Simulation summary

| Formula | Space group | System | Theory | Remark | Result |
|---|---|---|---|---|---|
| gas-phase reaction SnCl$_2$(NH$_2$)⁻ → SnCl(NH$_2$) + Cl⁻ | - | - | ωB97M-V//ωB97X-D3(BJ) | not checked against measurements | dissociation energy (T = 0 K) 1.76 eV |
| [Al(C$_4$H$_5$NO$_4$)(H$_2$O)$_3$]⁺(aq) | - | octahedral, singlet, ligand bound by 1 amine N and 2 carboxyl O; ligand, in any protonation state: L-aspartate | ωB97M-V/SMD//B3LYP-D4 with no outer waters | - | min. WBI, Al–O(ligand carboxyl) 0.42; largest Wiberg bond index between Al and a carboxyl O of the ligand 0.45; WBI(Al–N_amine) 0.36; minimum Al–water Wiberg bond order 0.35; maximum aluminum–water bond order (Wiberg) 0.36 |
| bare amorphous HfO$_2$ surface | - | etch step *HfF3 + HF(g) → *HfF3-F + H (on 1 O) (HF splitting its H-F bond; once the site has reacted with 3 HF), 1.19 nm^2 surface supercell | HSE06-D3(BJ)//r2SCAN+rVV10 | not checked against measurements; one patch of a glass that a learned potential made; other bonds change too; the product isn't quite the equation's | reaction energy referenced to the separated reactants -0.46 eV |
| 4H-SiC | - | vanadium diffusing interstitially, path: the lowest for long-range travel within one plane, charge +2 | DFT (r2SCAN) | not checked against measurements | barrier height for migration 3.36 eV; ΔV$_m$ (> 0 if the migration barrier rises under compression) 4.8 Å3 |
| In$_5$Bi$_3$ | #140 | r²SCAN geometry | r2SCAN + Boltzmann transport with a constant mean free path | not checked against measurements; without dispersion, so weakly bound layers or chains may lie too far apart | orbital magnetoresistance with the field perpendicular to the current (three-axis average, field × mean free path = 100 T nm) 11 %; orbital magnetoresistance with the field perpendicular to the current (three-axis average, field × mean free path = 1000 T nm) 200 %; longitudinal orbital MR (three-axis average, field × mean free path = 100 T nm) 6.3 %; longitudinal orbital MR (three-axis average, field × mean free path = 1000 T nm) 63 % |
| alpha-quartz SiO$_2$ | - | iridium interstitial, charge +1, spin 1, about C2 symmetry, nucleus: O with 2 Si at 1.61 to 1.62 Å, 3.59 Å from the atom with the most spin, mean of 2 alike | hybrid DFT (HSE06) | - | oxygen-17 hyperfine interaction tensor eigenvalue closest to zero -0.41 MHz; ¹⁷O A-tensor eigenvalue of intermediate magnitude -0.42 MHz; oxygen-17 hyperfine interaction tensor eigenvalue farthest from zero -1.34 MHz; core-polarization contribution to the ¹⁷O isotropic hyperfine coupling constant 0.06 MHz |
| bare W(110) | - | reaction Mo(CO)6 → Mo(CO)5* + CO* at a full inhibitor layer of 1-hexyne (bound by BuCCH → C6H9* + ½ H2; 5.4 per nm²), 1.48 nm² cell, gas at 10 Pa | transition-state theory on r2SCAN+rVV10 | not checked against measurements; from a constrained structure, not a true saddle; with estimated vibrations | activation energy of the reaction from the adsorbed state, from the local Arrhenius slope at 250 °C 4.46 eV; log10 A (s⁻¹), reaction from the adsorbed state, 250 °C 10.0; lg(k/s⁻¹) for the reaction starting from the adsorbed state, 250 °C -33.0; log10 of the reaction probability per surface collision at 250 °C -46.1 |
| ScAl | #221 | scandium antisite on the aluminum site paired with aluminum interstitial, energetically most favorable configuration among those sampled | DFT (r2SCAN) | - | relaxation volume V$_{rel}$ calculated with a supercell of 108 lattice sites 41.4 Å3; Bader charge on the Sc antisite 1.13 e; net atomic charge of interstitial Al from Bader analysis -0.98 e |
| H atom adsorbed on Ru(0001) at a H precoverage of 7.5 nm⁻² | - | cell cross-section 1.59 nm^2 | RPBE//rev-vdW-DF2 | the same calculation in rev-vdW-DF2 missed its lab check on clean surfaces | formation energy referenced to gas-phase H$_2$ -0.40 eV |
| diamond cubic Si | Fd-3m | interstitial Os, charge 0, spin 1, about Td symmetry, nucleus: Os with 10 Si at 2.45 to 2.72 Å, part of the defect and with the most spin | DD-PBE0 on HSE06 geometries | transition-metal guests' couplings missed their lab check; much of the isotropic part may be the PAW potential's error; the PAW potential made test molecules' isotropic parts too large; the orbital term is left out, and may be large; the isotropic part lacks core polarization | ¹⁸⁹Os isotropic hyperfine coupling constant -113 MHz |
| gas-phase reaction SiClI3 → SiClI + I2 | - | - | ωB97M-V//PBE0-D3(BJ) | not checked against measurements | reaction enthalpy Δ$_r$H at T = 298 K 271.8 kJ mol⁻¹ |
| vacancy-compensated Ba-doped Pca2₁ HfO$_2$, Ba on 3.12% of cation sites and vacancies on 1.56% of O sites | - | coherently strained (111) film, -2% biaxial, disorder represented by one Hf$_{31}$BaO$_{63}$ quasirandom cell, single ferroelectric domain, 1-axis long, 3-axis parallel to the fluorite-referenced polarization | r2SCAN+rVV10 | not checked against measurements | elastic modulus C11 435 GPa; elastic modulus C22 390 GPa; elastic modulus C33 378 GPa; elastic modulus C23 129 GPa; elastic modulus C13 134 GPa; elastic modulus C12 172 GPa |
| reaction Co(tmeda)* → Co* + tmeda* on Si-terminated CoSi2(111) precovered with 16.1 Si per nm² | - | 1.12 nm² cell, tmeda: tetramethylethylenediamine | r2SCAN+rVV10//rev-vdW-DF2 | this method puts whole depositions too far uphill | reaction energy E$_{rxn}$, non-interacting separate adsorbates 0.64 eV |
| 2H-MoS$_2$ (monolayer, free-standing), defect: CH_S | - | - | hybrid DFT (HSE06) | - | preferred charge state when the Fermi level lies at the middle of the band gap -1 e; most positive thermodynamically stable charge 0.00 e; most negative thermodynamically stable charge -1 e |
| Al3Sc | Pm-3m | Ti on Sc's site | RPBE | not checked against measurements | formation energy relative to the most stable Ti site in the extreme Al-rich limit, where a native defect has zero formation energy 0.00 eV; formation energy relative to the most stable Ti site in the extreme Sc-rich limit, where a native defect has zero formation energy 0.48 eV; relative formation energy of Ti (most stable site = 0) at chemical potentials midway between the two limits 0.00 eV |
| an O vacancy with added H near the interface of amorphous HfO2 on amorphous SiO2 | - | 0.3 Å into the amorphous HfO2 from interface 1 | hybrid DFT (HSE06) | one site in one model; not checked against measurements | energy required to remove the H atom to a free neutral atom at fixed defect charge +1 4.03 eV; energy required to remove the H atom to a free neutral atom at fixed defect charge 0 1.66 eV |
| product complex of the gas-phase ligand exchange Ti(CH3CH(CH3)O)4 + AlH3 → TiH(CH3CH(CH3)O)3 + AlH2(CH3CH(CH3)O) | - | total electron spin 0 | PW6B95-D3(BJ)//ωB97X-D3(BJ) | not checked against measurements | relative enthalpy ΔH at 298 K (isolated reactants taken as zero) -171.1 kJ mol⁻¹ |
| S-doped InP (F-43m, 3.1×10²⁰ cm⁻³, 1.56% of P sites substituted) | - | non-SOC calculation, ordered array of charge-neutral dopants, undoped r2SCAN+rVV10 cell parameters | LAK on r2SCAN geometries | the same calculation in HSE06 missed its lab check | theoretical energy gap change of the dopant-free host with an equal number of excess electrons in a homogeneous neutralizing background -0.003 eV |
| the Σ17 (223)[1-10] symmetric tilt grain boundary in CsCl-type NiAl | - | - | RPBE | not checked against measurements; may depend on the cell's size | grain-boundary energy, γ$_{GB}$ 0.900 J m⁻² |
| gaseous RhO3 | - | name: rhodium trioxide | B2GP-PLYP-D3(BJ)//ωB97X-D3(BJ) | - | ΔE$_{el}$(doublet → quartet) 0.67 eV |
| clean TiN(100) | - | ordered monolayer of the carboxylic acid C9H18O2 (R-COOH → RCOO* + ½ H2, R = octyl), packing density 3.2 molecules/nm², 2 per supercell | BEEF-vdW on rev-vdW-DF2 geometries | not checked against measurements | reaction energy per molecule relative to the uncoated surface and gas-phase molecules (negative = favorable) -2.50 eV; WF of the uncoated surface 3.15 eV |
| vacancy-compensated Ga-doped Pca2₁ Hf$_{0.5}$Zr$_{0.5}$O$_2$, Ga on 6.25% of cation sites and vacancies on 1.56% of O sites | - | (111) film, +1% biaxial strain, Hf$_{15}$Zr$_{15}$Ga$_2$O$_{63}$ SQS cell, homogeneous polarization switching via the tetragonal phase | r2SCAN+rVV10 | this method missed its lab check; the tetragonal structure is distorted; real films switch at far lower fields | forward intrinsic coercive field (maximum-slope estimate from the switching path) 7.5 MV/cm; backward-switching intrinsic E$_c$, from the steepest gradient of the energy–polarization path 4.3 MV/cm |
| intermediate in the aqueous oxidation of the Si-H bond of SiH(GeH3)F-H (a cluster model of SiGe) by H2O2 | - | 3 further explicit waters, etchant at 1 mol/L, multistep oxidation; at this point: adduct | B3LYP-D4/C-PCM | - | Si-H bond distance (bond to the leaving group) 1.485 Å; new Si–O bond length 1.920 Å; angle between the newly formed bond and the leaving-group bond 89 degrees |
| hydroxyl-covered (0001) face of alpha-Al$_2$O$_3$ bearing 15.3 bridged OH groups per square nanometre | - | N atom (in C10H24MoN3; bonded to 2 C and Mo; accepting an H bond from O) of the adsorbed product of the step O-H* + Mo(NtBu)2(NMe2)2 → O-Mo(NtBu)2(NMe2)* + HNMe2, adsorption density 0.73 nm⁻² | r2SCAN on r2SCAN+rVV10 geometries | the product may have lower forms | Bader charge on N in the ground state -1.22 e; Bader charge of N with the core hole (hole charge included) -1.18 e; number of electrons gained by the adsorbate on core-hole formation from Bader analysis, which overestimates the charge transfer 0.19 |